Simulation summary

MnLa2O4 (P4_2/ncm) by r2SCAN+U -> magnetic moment 0.00 μB/atom
Zn3Cu11GeS15 (Cm), wavelength: 555, thickness: 200 by DFT-r2SCAN -> minimum ħω_p over polarizations 0.94 eV, intermediate principal plasma energy normalized to the largest 0.99, photon-energy span of the optically clear window above the lowest-lying plasmon mode 0.14 eV, reflectivity at 555 nm 8 %, plasmonic FOM (−Re ε/Im ε) at 555 nm 0.00, L* 36
NiZr2As2 (P6_3/mmc) by phonons alone in r2SCAN, at 300 K -> electron λ_mfp (300 K, r2SCAN) 11.8 nm
Na2LiTaNb2O6 (Cmcm) by DFT-r2SCAN -> bulk elastic modulus 166 GPa
Ag2Mg2CdSe4 (R-3m) by r2SCAN+rVV10 -> mass density 6.06 g/cm^3, cohesive energy 3.25 eV atom⁻¹
lithium vanadium oxyfluoride (Li2VO2F) (P-3m1) by harmonic phonons (r2SCAN+U, with PBEsol+U's Born charges) -> r2SCAN+U frequency of the lowest zone-center optical mode (imaginary reported as negative) 143 cm-1, r2SCAN+U wavenumber of the highest optical mode at Γ excluding the non-analytical term 652 cm-1, lowest phonon frequency at cell-doubling wave vectors (r2SCAN+U, negative if imaginary) 68 cm-1, r2SCAN+U most negative phonon frequency (0 if no imaginary modes) 0 cm-1, maximum phonon frequency ω_max calculated with r²SCAN+U 693 cm-1, mean phonon wavenumber at the r²SCAN+U level 356 cm-1
AcTe (Pm-3m) by DFT-r2SCAN -> max. atomic moment 0.30 μB, saturation magnetization 0.12 T, magnitude of the spin polarisation of the Fermi-level density of states 0.00 %, energy by which FM order is favored over the best competing order 7 meV per magnetic atom
CsAlSi7P2 (P21/m), temperature: 300 by DFT-r2SCAN -> lattice thermal conductivity along the most conductive direction at 300 K (BTE, r2SCAN) 17.14 W m-1 K-1, isotopically pure average lattice thermal conductivity at 300 K (r2SCAN, BTE) 11.05 W m-1 K-1, four-phonon contribution to the total scattering rate of heat-carrying phonons at 300 K (BTE, r2SCAN) 6.8 %, phonon MFP at 50% of cumulative κL at 300 K from the Boltzmann transport equation with r2SCAN 24.1 nm, κph,a (300 K, r2SCAN BTE) 13.76 W m-1 K-1, phonon thermal conductivity along b at 300 K from r²SCAN Boltzmann transport calculations 17.14 W m-1 K-1
perovskite cupric selenite (Pnma) by r2SCAN+U -> E_form -0.86 eV atom⁻¹; vs experimental value: CuSeO3 (phase not stated): formation enthalpy -386.9 kJ/mol (single crystal, 298.15 K, solution calorimetry)
Y6Al2CH (Fm-3m), spin-orbit: if heavy by DFT-r2SCAN -> α²F-weighted log-average phonon energy from r2SCAN, including any correction for SOC 14.5 meV, λep⟨(ħω)²⟩ in r²SCAN, including any correction for spin–orbit coupling 126 meV²
Na2TlW2Mo2O12 (P-4m2) by DFT-r2SCAN -> difference in reflectivity between polarization directions at a wavelength of 555 nm 4 points
MgRb2I2Cl2 (I4/mmm) by DFT-HSE06 -> computed energy band gap 4.66 eV
Ba2ZnTaO6 (Fm-3m), (111) surface by r2SCAN+rVV10 -> surface energy 1.17 J m⁻²
NaSrTiReO6 (P4mm) by DFT-r2SCAN -> bulk elastic modulus 172 GPa
Al3AgSb2Te2 (P-4m2) by r2SCAN+rVV10 -> V/N 29.8 Å³/atom
KGeNbO5 (P21/c), (100) surface by DFT-r2SCAN -> surface energy 0.68 J m⁻²
La2YTa2SbO12 (C2/c) by HSEsol -> εs 17.0
Al6Ir12HfSc5 (P-3m1) by DFT-r2SCAN -> bulk elastic modulus 216 GPa
NbTaNa2O4 (P-6m2), temperature: 300 by DFT-r2SCAN -> isotopically pure average lattice thermal conductivity at 300 K (r2SCAN, BTE) 32.27 W m-1 K-1, four-phonon contribution to the total scattering rate of heat-carrying phonons at 300 K (BTE, r2SCAN) 5.0 %, phonon MFP at 50% of cumulative κL at 300 K from the Boltzmann transport equation with r2SCAN 55.3 nm
GaZn3Mg6 (P6_3mc) by DFT-r2SCAN -> computed energy band gap 0.00 eV
antimony telluride iodide (SbTeI) (Pnma), (103) face by r2SCAN+D4 -> surface energy 0.22 J m⁻²
SrAlGeO6B (P-3) by DFT-HSE06 -> computed energy band gap 5.66 eV
InSi8P (R3m), carriers: holes, per-atom: 0.1 by DFT-r2SCAN -> superconducting Tc at 0.1 holes/atom (r2SCAN) 0.5 K, Tc (anisotropic, r2SCAN, 0.1 holes/atom) 0.5 K, electron-phonon coupling strength calculated with r2SCAN at a hole concentration of 0.1 per atom 0.36, r2SCAN logarithmically averaged phonon energy ħω_log at a doping of 0.1 holes per atom 25.3 meV
Re2BaC2 (I4/mmm) by DFT-r2SCAN -> magnetic moment 0.00 μB/atom